HSEsol run on In2AlAs3 [P3m1] finished: calculated E_g^dir = 0.706 eV
PBEsol+D3 run on ordered InSe0.5S0.5 [No. 164], nanosheet, 1 layer finished: calculated E_g^dir = 1.835 eV